| compound | method | remark | result |
|---|---|---|---|
| Fm-3m K2O(111) on I41/a SrMoO4(001) | r2SCAN+rVV10 | - | work of interfacial separation 0.306 J m-2; shortest nearest-neighbor distance across the interface 2.65 Å; potential step due to the interface dipole -1.37 eV |
| Te2SO7(010) deposited on RbSmSe2(10-14) | r2SCAN+rVV10 | - | work of interfacial separation 0.186 J m-2; shortest nearest-neighbor distance across the interface 2.59 Å; potential step due to the interface dipole -0.0802 eV |
| TlI(010) deposited on cubic LaAlO3(110) | r2SCAN+rVV10 | - | work of interfacial separation 0.584 J m-2; shortest nearest-neighbor distance across the interface 2.53 Å; potential step due to the interface dipole -0.0671 eV |
| CaS(100) deposited on Th2N2Te(101), fit 2 | r2SCAN+rVV10 | - | work of interfacial separation 0.800 J m-2; shortest nearest-neighbor distance across the interface 2.47 Å; potential step due to the interface dipole 0.873 eV |
| Al(110) deposited on Ag3PSe4(010) | r2SCAN+rVV10 | this method failed a lab check: work of separation | work of interfacial separation 0.985 J m-2 |
| CaMg2Bi2(10-11) deposited on Te(10-10) | r2SCAN+rVV10 | - | work of interfacial separation 0.444 J m-2; shortest nearest-neighbor distance across the interface 2.80 Å; potential step due to the interface dipole -0.990 eV |
| Sn(110) deposited on Ba2PCl(0001) | r2SCAN+rVV10 | this method failed a lab check: work of separation | work of interfacial separation 0.409 J m-2 |
| Pm-3m ZrRu(100) on Pmn21 Cu3PSe4(110) | r2SCAN+rVV10 | this method failed a lab check: work of separation | work of interfacial separation 3.13 J m-2 |